Simulation summary

[r2SCAN+rVV10] Cd2Zn2SSe3 in Amm2, Al substituting for Cd, 1 in 8: substitution energy = 0.52 eV
[SevenNet-l3i5 (machine-learned potential)] BaInAuGe2 in I4mm, Ga substituting for Ge, 1 in 10: substitution energy = -0.14 eV
[SevenNet-l3i5 (machine-learned potential)] Cl₆IrK₂Na in #87, F substituting for Cl (2-fold site), substituted fraction x = 1/18: substitution energy = -1.26 eV
[hybrid DFT (HSE06)] AsCsMg₄P₂ in #123, Ge substituting for As, substituted fraction x = 1/4 (remark: doubtful: it includes the strain energy of another functional's geometry): substitution energy = 2.33 eV
[PET-OMat-S (machine-learned potential)] As₃BrO₆Pb₂ in #11, Te substituting for Br, substituted fraction x = 1/4: substitution energy = 2.19 eV
[r2SCAN+rVV10] Ba3FeNb2O9 in P-3m1, Hf substituting for Nb, 1 in 6 (remark: doubtful: it includes the strain energy of another functional's geometry): substitution energy = -2.17 eV
[vdW-DF-C09] Ga3AlP4 in C2221, In substituting for Al, 1 in 8 (remark: doubtful: it includes the strain energy of another functional's geometry): substitution energy = 0.99 eV
[DFT-PBEsol] BaGe₂Ni₃ in #194, In substituting for Ge, substituted fraction x = 1/12: substitution energy = 1.01 eV